Crystal	Space group	Case	Functional	Remark	Result
restructured bare (001) surface of monoclinic ZrO₂ following uptake of 11.2 HF per nm²	-	removal of one surface atom as ZrF4(g), 1.07 nm² cell	r2SCAN+rVV10	not checked against measurements; a rebuilt layer, which a real surface needn't reach; an upper bound	lowest-energy removal cost among the sites examined, any ligands taken off the surface 5.43 eV
bare germanium (001) surface with a 2×1 reconstruction	-	band of the antisymmetric Ge-H stretch of GeH3 bonded to Ge (2 modes per cell) at the reacting site after the step GeH4(g) → GeH3* + H* (at the two atoms of one dimer (bare Ge and bare Ge)), 2.6 nm² cell	r2SCAN+rVV10	the product may have lower forms	harmonic wavenumber of the lowest mode in the band 2135 1/cm; ν̃_harm of the band's highest-wavenumber component 2143 1/cm
TiO₂(101) (anatase, clean surface)	-	ordered monolayer of the phosphonic acid C11H23O3P (R-PO(OH)2 → RPO3H* + H*, R = undec-10-enyl, H* on a surface anion), 2.58 molecules per nm², 1 per cell	rev-vdW-DF2	this kind of calculation missed its lab check	film thickness from the topmost atom of the uncoated substrate to the topmost atom of the monolayer, ignoring hydrogen 8.7 angstrom
hydroxylated α-Al2O3(0001), with 15.3 bridging OH per nm²	-	reaction O-AlMe(OiPr)* + OH → O-Al(OH)(OiPr)* + Me (ligand's substitution by a radical; following O-H* + AlMe2(OiPr) → O-AlMe(OiPr)* + CH4; the grafted Al is bonded to one O and one OH of the surface), 1.37 nm² cell	RPBE//r2SCAN+rVV10	not checked against measurements	overall reaction energy, from separated reactants to separated products -2.01 eV; reaction energy excluding product desorption (separated reactants to adsorbed products) -2.00 eV; energy of desorption of the gaseous product -0.02 eV
HCl-mediated Ge–O bond scission in the GeO₂ model cluster Ge(OGeH₃)₂(OH)-OGeH₃ in water	-	3 further explicit waters, etchant at 1 mol/L, its parts already together, associative path	r2SCAN-D4/SMD//B3LYP-D4	this method missed its lab check; the change with temperature is unreliable	log10(k_Eyring/s⁻¹) per bond at 80 °C with 1 mol/L pre-associated etchant 6.7
amorphous indium-zinc oxide (1:1 In:Zn)	-	O atom (neighbours Zn at 1.95 Å (which has 4 O), In at 2.10 Å (6 O), In at 2.12 Å (6 O), Zn at 2.34 Å (5 O)), defect-free, quenched sample 5, 1 eV broadening, energy scale calibrated to ZnO's measured peak	LAK with a full core hole on r2SCAN geometries	not checked against measurements; a learned potential made the glass	O K-edge absorption intensity at the top of peak 1 of 3 (as a cross section) 1.05 Mb; O K-edge absorption cross section at the 2nd of 3 peaks 0.75 Mb; O K-edge absorption cross section at the 3rd of 3 peaks 0.66 Mb
single germanium adatom on the chlorine-terminated (111) surface of silicon (one chlorine atom per top-layer atom)	-	-	r2SCAN+rVV10	not checked against measurements; the adatom is metastable, as it's lower once it enters or rearranges the surface	adatom adsorption energy, E_ads = E(slab+atom) − E(slab) − E(atom) -0.959 eV
Hf(CH3O)(MeCp)(CH3) adsorbed on Hf/N-terminated HfN(100)	-	-	rev-vdW-DF2	-	shortest Hf-N distance (adsorbate Hf, surface N) 2.22 angstrom; shortest Hf(adsorbate)–Hf(surface) bond length 3.15 angstrom; shortest C-Hf distance (adsorbate C, surface Hf) 2.54 angstrom; shortest H-Hf distance (adsorbate H, surface Hf) 2.22 angstrom; shortest O-Hf distance (adsorbate O, surface Hf) 2.14 angstrom; longest hafnium-carbon bond length in the adsorbate 2.52 angstrom
reactant complex of the gas-phase abstraction Cu(Me-amd) + OH → Cu(CH3NC(CH3)NCH2) + H2O	-	doublet; Me-amd: N,N'-dimethylacetamidinate	PBE0-D3(BJ)//ωB97X-D3(BJ)	not checked against measurements	H(298 K) − ΣH(free reactants, 298 K) -290.3 kJ/mol
N vacancy near the interface of SiO2 on Si3N4 (model 2)	-	6.3 Å into the amorphous Si3N4 from interface 2, at a site bonded to 3 Si	TASK	one site in one model; the glass itself may hold the carrier; the same calculation in HSE06 missed its lab check	(+1/0) charge transition level above the VBM of amorphous Si₃N₄ 0.72 eV
SiH₄* → SiH₃* + H* on Cl-precovered, Si-terminated NiSi₂(111) (7.8 Cl/nm²)	-	1.15 nm² cell	rev-vdW-DF2	not checked against measurements; the surface itself rearranges; the layer rearranges into a higher form than its reference, and a lower one may exist	reaction energy for separately adsorbed reactants and products 1.01 eV
bare Ni(111)	-	ordered monolayer of the amine C18H39N (R-NH2 → RNH2*, R = octadecyl), 4.81 molecules per nm², 1 per cell	r2SCAN+rVV10 on rev-vdW-DF2 geometries	not checked against measurements; uncertain by about 0.2 μB	ΔM_spin of the FM slab upon adsorption -0.3 μB per molecule
calcium- and tin-codoped wurtzite GaN, with 8.33% and 8.33% of cation sites occupied, respectively	-	stress-free, one quasi-random Ga40Ca4Sn4N48 cell, uniform polarization reversal through the layered hexagonal structure	r2SCAN+rVV10	this method missed its lab check; real films switch at far lower fields	forward-switching intrinsic E_c, from the steepest gradient of the energy–polarization path 35.9 MV/cm; theoretical intrinsic coercivity from the steepest slope of the polarization-reversal path, backward 33.9 MV/cm
perovskite SrZrO₃ with 2 Gd substituting for Sr and 1 Sr vacancy per 8 formula units	-	lowest arrangement found, stress-free, space group Pm, pseudocubic axes a ≤ b ≤ c	LDA	not checked against measurements; includes local shifts around the defects	mean polar off-centring of zirconium along the a axis 0.039 angstrom; b component of the average Zr polar displacement 0.000 angstrom; mean Zr polar displacement ⟨u_c⟩ 0.040 angstrom; ionic contribution to the polarization based on formal charges 13.2 μC/cm²
intermediate in the gas-phase formation of TaH₂(CH₃O)₃ and BH₂OCH₃ from TaH(CH₃O)₄ and BH₃ via ligand exchange	-	singlet, with both the old and the new bonds	ωB97M-V//ωB97X-D3(BJ)	not checked against measurements	H(298 K) − ΣH(free reactants, 298 K) -130.4 kJ/mol
low-density a-InGaZnO₄ (ρ = 5.24 g/cm³)	-	In atom (with a share of the trapped electrons; neighbours O at 2.16, 2.29, 2.30 and 2.50 Å; nearest metal In at 2.84 Å; 1.77 Å from the defect) at an O vacancy holding one H (charge -1; as H on metal; the missing O was bonded to 2 In and 1 Zn; nearest metals In at 1.5 Å, In at 1.8 Å, Zn at 2.1 Å, Ga at 3.3 Å and Zn at 3.5 Å)	LAK on r2SCAN geometries	such values missed their lab check, which had only other elements; a learned potential made the glass; it may ionize in a larger cell; metals trap two of the electrons, and in HSE06 such forms are almost never as stable as charge +1	indium-115 quadrupolar coupling C_Q -391 MHz; EFG asymmetry parameter η 0.67
Al(CH₃CH(CH₂)CH₃)3Cl* ⟶ Al(CH₃CH(CH₂)CH₃)2Cl* + CH₃CH(CH₂)CH₃* over Al-terminated D023-ZrAl₃(110)	-	-	r2SCAN+rVV10//rev-vdW-DF2	this method puts whole depositions too far uphill	reaction energy for separately adsorbed reactants and products -0.62 eV
amorphous indium-zinc oxide (5:1 In:Zn)	-	O atom (bonded to 3 In; 3.37 Å from the defect) at an O vacancy (charge +2; the missing O was bonded to 3 In; nearest metals In at 2.3 Å, In at 2.5 Å, In at 2.8 Å, In at 3.2 Å and In at 3.2 Å)	r²SCAN	not checked against measurements; a learned potential made the glass; without the cell's charged background, about 0.2 eV higher per unit of positive charge; with the core hole its sign may differ	initial-state O 1s binding energy relative to the average for oxygen in the defect-free film 0.63 eV; initial-state O 1s core-level binding energy shift relative to the same atom in the defect-free structure 0.24 eV
SiH₃N(CH₃)₂(ads) on (Co,Si)-terminated CoSi(100) with CH₂CHCH₂(ads) already present at 3.4 nm⁻²	-	1.17 nm² cell	RPBE//rev-vdW-DF2	the same calculation in rev-vdW-DF2 missed its lab check on clean surfaces; an adsorbed state may be short-lived; it may split as it lands	ΔE_ads (negative for stable adsorption) 0.96 eV; change in adsorbate binding energy from the clean surface (positive = weakened, negative = strengthened) 1.77 eV
Sc₂O₃ bulk phase	Ia-3	etch reaction 1/2 Sc2O3(s) + 3 CF3COOH(g) → Sc(CF3COO)3(g) + 1.5 H2O(g)	ωB97M-V//r2SCAN+rVV10	only r2SCAN+rVV10 has a lab check's verdict	energy change of the overall reaction per etched atom 0.83 eV
single interstitial Ir atom in a-Y₂Si₂O₇	-	charge +3, Fermi level at mid-gap, mean over cells' lowest sites	r²SCAN	not checked against measurements; a learned potential made the glass; the glass settled further in some cells	solution energy with respect to elemental bulk Ir 4.92 eV; solution energy relative to a free Ir atom -2.18 eV
zinc-blende InP	F-43m	S on P's site next to a vacancy of In, in its lowest form at each charge	DD-r2SCAN	the spin is unsure	ε(0/−) − E_v 0.45 eV; ∂(ε(0/-1) − E_VBM)/∂P -39 meV/GPa; pressure derivative of the (0/-1) level depth below the conduction-band minimum 126 meV/GPa
magnesium diffusion in the Al lattice	-	-	GGA-PBEsol	the same calculation in r2SCAN missed its lab check	substitutional Mg energy relative to the most stable Mg site there 0.00 eV; substitutional magnesium–aluminum vacancy pair energy relative to the most stable magnesium state there 0.75 eV
Ru	P63/mmc	ordered alloy with Re on 1 of 16 Ru sites, neutral Ru15Re cell of symmetry P-6m2, in tension along [0001], other stresses relaxed	r²SCAN	-	bond length d of the most stretched Ru–Ru pair at a tensile strain of 0% 2.643 angstrom; bond length d of the most stretched Ru–Ru pair at a tensile strain of 1% 2.659 angstrom; bond length d of the most stretched Ru–Ru pair at a tensile strain of 2.5% 2.684 angstrom; bond length d of the most stretched Ru–Ru pair at a tensile strain of 5% 2.728 angstrom; bond length d of the most stretched Ru–Ru pair at a tensile strain of 7.5% 2.773 angstrom; bond length d of the most stretched Ru–Ru pair at a tensile strain of 8.8% 2.797 angstrom
diamond (C)	-	substitutional Ge atom adjacent to a substitutional S atom, charge -1, spin 1/2, about Cs symmetry, nucleus: S with 3 C at 1.71 to 1.97 Å and 1 Ge at 1.98 Å, part of the defect, 1.97 Å from the atom with the most spin	HSE	the isotropic part lacks core polarization	isotropic component of the sulfur-33 hyperfine interaction 121 MHz; ³³S anisotropic hf interaction constant b (A_parallel = a_iso + 2b) 27.2 MHz
anatase TiO2 with 1 B for Ti and 1 F for O in 16 formula units	-	lowest arrangement found, stress-free, space group P1	HSE06 on r2SCAN+rVV10 geometries	not checked against measurements	computed energy gap 3.8 eV
tetragonal Al₃Hf	I4/mmm	free-standing (112) slab, 3.05 nm thick,, D022 structure, 13 atomic layers, 300 K, current along [1-10]	RPBE on rescaled r2SCAN geometries	not checked against measurements	ballistic conductance per width G/W at -0.2 eV relative to the Fermi level 12.7 G₀/nm; ballistic conductance per width G/W at -0.1 eV relative to the Fermi level 12.3 G₀/nm; ballistic conductance per width G/W at +0.1 eV relative to the Fermi level 11.2 G₀/nm; ballistic conductance per width G/W at +0.2 eV relative to the Fermi level 10.7 G₀/nm
MgZnO₂ (Pmc2₁) with 3.12% Al on the Zn site, 6.6×10²⁰ Al atoms/cm³	-	ordered alloy, periodic array of neutral dopants, at the undoped r2SCAN lattice, no spin-orbit coupling	LAK on r2SCAN geometries	not checked against measurements	doped-to-undoped band velocity ratio at the Fermi surface, corrected for supercell band folding 1; unfolded spectral weight at the Fermi level 99 %; proportion of the band's wavefunction weight on Al sites at E = E_F 0.5 %; projected weight of the undoped band on the atom to be replaced, at the Fermi surface 1.0 %
gaseous AsCl2(NiPr2)	-	name: dichloro(diisopropylamino)arsine	ωB97M-V//ωB97X-D3(BJ)	not checked against measurements; the ion is at best metastable	adiabatic ionization energy 8.00 eV
reaction Al(CH3CH(CH2)CH3)3(g) + Ru(EtCp)2(g) → RuAl(s) + 7/4 EtCpH(g) + 3 CH3C(CH2)CH3(g) + 7/8 C2H4(g)	-	EtCpH: 1-ethylcyclopentadiene	optB88-vdW//rev-vdW-DF2	this method missed its lab check, putting depositions too far uphill	reaction energy (electronic) 1.24 eV; reaction free energy at 200 °C with each gas at 1 bar -1.99 eV; reaction free energy at 300 °C with each gas at 1 bar -2.60 eV; reaction free energy at 400 °C with each gas at 1 bar -3.22 eV
tetragonal Al₃Nb	I4/mmm	Zn dopant on an Al site, the lowest of the inequivalent sites, rich limits set by the pure elements or spontaneous vacancies, ignoring other compounds	RPBE on r2SCAN geometries	not checked against measurements	dissolution energy of Zn from bulk Zn (Nb-rich) -0.20 eV; dissolution energy of Zn from bulk Zn (Al-rich) 0.36 eV
CH₃CH(CH₃)NH(ads) → CH₃CH(CH₃)N(ads) + H(ads) on NiSi(010) (Ni/Si termination, b < a < c)	-	-	harmonic transition-state theory on r2SCAN+rVV10//rev-vdW-DF2	the same calculation in rev-vdW-DF2 missed its lab check on barriers	log10(k_f/s⁻¹) at 200 °C 2.9; log10(k_f/s⁻¹) at 300 °C 4.8; log10(k_f/s⁻¹) at 400 °C 6.1; lg(k_rev/s⁻¹) at 300 °C, site-normalised, unit coverages 0.6